rhombohedral Ba2MnB6O12 (space group R-3, rhombohedral)
functional: r²SCAN+U
root-mean-square displacement of Ba along one axis at 298 K: 0.095 Å
root-mean-square displacement of Mn along one axis at 298 K: 0.091 Å
root-mean-square displacement of B along one axis at 298 K: 0.093 Å
root-mean-square displacement of O along one axis at 298 K: 0.109 Å

rocksalt ScAs (space group Fm-3m, cubic)
functional: r2SCAN
resistivity temperature coefficient α at 300 K: 0.39 % per K
resistivity ρ at T = 77 K: 1.8 uOhm cm
resistivity of a 8 nm nanowire along the most favorable of the three axes at 300 K: 68 uOhm cm
electronic mean free path λ at T = 300 K weighted by contribution to the current: 30 nm
Drude scattering time τ at 300 K: 40 fs
electron thermal conductivity k_e at 300 K (WF law): 41 W m⁻¹ K⁻¹